First-principles data

HfNbCN (R3m), -3% uniaxial strain along [1-100] by r²SCAN => electronic density of states near the Fermi level (within about 0.2 eV) 0.311 states/eV per atom, mean Fermi velocity ⟨v_F⟩ 6.810 10⁵ m/s, E_strain 15.09 meV per atom, uniaxial normal stress (compression negative) -14.00 GPa
PdFe (Pm-3m) by GGA-PBEsol (remark: not the ground state) => electronic density of states near the Fermi level (within about 0.2 eV) 1.457 states/eV per atom, mean Fermi velocity ⟨v_F⟩ 2.797 10⁵ m/s, spin polarization near the Fermi level -84.25 %, largest single-site spin moment (m_max) 3.039 Bohr magnetons, ΔE relative to the CuPt-type structure 67.92 meV per atom; vs expt.: PdFe (CuAuI type, P4/mmm): ordered moment = 2.85 μB (for Fe)